## TeO3 (C2/c)
r2SCANh results
calculated minimum vertical gap between the valence and conduction bands: 2.98 eV
ρ_calc: 5.35 g/cc
E_hull (compound itself excluded from the hull): 276 meV atom⁻¹
experimental value: TeO3 (R-3c): density = 5.07 g/cm³

## Ga2 O10 Sr2 Ta2 Ti1 (Imm2)
r²SCAN results
calculated minimum vertical gap between the valence and conduction bands: 1.64 eV

## Mn1 O4 Sr3 (Pmn2₁)
HSE results
calculated minimum vertical gap between the valence and conduction bands: 2.58 eV

## Cs2 Fe2 Hf1 O11 P2 (R32)
HSE results
calculated minimum vertical gap between the valence and conduction bands: 4.55 eV
ρ_calc: 4.43 g/cc
E_hull (compound itself excluded from the hull): 30 meV atom⁻¹

## Li5Al2CrNb2O10 (R-3m)
HSE results
calculated minimum vertical gap between the valence and conduction bands: 2.77 eV

## Ga1 Mg1 N5 Sc2 Ti1 (P3m1)
HSE results
calculated minimum vertical gap between the valence and conduction bands: 2.40 eV
calculated E_gap with SO coupling: 1.71 eV

## As2 La1 Mn2 Nd1 Te2 (P2₁/m)
HSE results
remark: 4f levels left out
calculated minimum vertical gap between the valence and conduction bands: 0.74 eV
calculated E_gap with SO coupling: 0.59 eV

## Co7 K9 O16 (P2)
HSE results
calculated minimum vertical gap between the valence and conduction bands: 2.38 eV
ρ_calc: 3.25 g/cc